Simulation summary

formula & case & method & remark & result \\
\hline
clean W(110) & H2 adsorbed on a full inhibitor layer of trimethylamine (bound by NMe3 → C3H8N* + ½ H2; 3.4 per nm²), 1.48 nm² cell & optB88-vdW//r2SCAN+rVV10 & r2SCAN+rVV10 missed its lab check on layers' densities and losses & molecular adsorption energy (negative if bound) -0.06 eV \\
methylated a-SiO2 representing SiOCH, with surface densities of 2.8 nm⁻² for Si-CH3 and 1.4 nm⁻² for OH & reaction [C9H17N2]* + Ru(tmm)(CO)3 → [C9H17N2]Ru(tmm)(CO)2* + CO (Ru(tmm)(CO)3 = tricarbonyl(trimethylenemethane)ruthenium) at a full inhibitor layer of 1,3-diisopropylimidazol-2-ylidene (bound by IiPr + H* → C9H17N2*; 0.7 per nm²), 1.45 nm² cell, gas at 10 Pa & transition-state theory on rev-vdW-DF2//r2SCAN+rVV10 & not checked against measurements; a higher saddle may lie on the way; a product has no bond to the surface, and might desorb; an upper limit; from a constrained structure, not a true saddle; one patch of a glass that a learned potential made; the slab may have a lower form; with estimated vibrations & log10 of the reverse rate constant in s⁻¹ (250 °C) 7.4 \\
amorphous HfO2 with 6.7 OH per 100 Å² of surface & trimethylgallium adsorbed on a full inhibitor layer of butanethiol (bound by BuSH + OH* → C4H9S* + H2O; 3.3 per nm²), less one molecule per cell,, 1.19 nm² cell & r2SCAN+rVV10 & one patch of a glass that a learned potential made & shortest distance from the molecule's Ga to the surface's O 2.12 Å; height of the precursor's Ga above the undisturbed layer's top heavy atom 0.0 Å; net Bader charge of the adsorbed molecule -0.05 e \\
clean Ru(0001) & reaction [C2H3O2]* + CoCp(CO)2 → [C2H3O2]Co(C5H5)(CO)* + CO (CoCp(CO)2 = dicarbonyl(cyclopentadienyl)cobalt) at a full inhibitor layer of acetic acid (bound by AcOH → C2H3O2* + ½ H2; 7.6 per nm²), 1.57 nm² cell, gas at 10 Pa & transition-state theory on r2SCAN+rVV10 & not checked against measurements; its electronic state is in doubt; with estimated vibrations & log10 of the net rate per site in s⁻¹, ignoring competing reactions (150 °C) -25.1; log10 of the net rate per site in s⁻¹, ignoring competing reactions (250 °C) -20.6; log10 of the net rate per site in s⁻¹, ignoring competing reactions (350 °C) -17.5 \\
TiN(111) with a full monolayer of O at the next-layer N lattice sites and 1/3 ML H bonded to O & reaction O-H* + Hf(NMe2)4 → O-Hf(NMe2)3* + HNMe2 (Hf(NMe2)4 = tetrakis(dimethylamido)hafnium) at a full inhibitor layer of 3-hexyne (bound by hexyne + H* → C6H11*; 3.1 per nm²), 1.62 nm² cell & r2SCAN+rVV10 & not checked against measurements; from a constrained structure, not a true saddle & transition-state energy (relative to the separated reactants) 4.83 eV; activation barrier (from the adsorbed state) 5.53 eV \\
bare Cu(111) & reaction HfCp(NMe2)3 → C11H22HfN3* + H* (by C-H scission; HfCp(NMe2)3 = (cyclopentadienyl)tris(dimethylamido)hafnium) at a full inhibitor layer of thiophene (bound by thiophene → C4H3S* + ½ H2; 4.7 per nm²), less one molecule per cell,, 1.48 nm² cell & r2SCAN+rVV10 & - & reacting C-H distance at the transition state 1.83 Å; reacting H-Cu distance at the transition state 1.77 Å; reacting C-Cu distance at the transition state 3.03 Å \\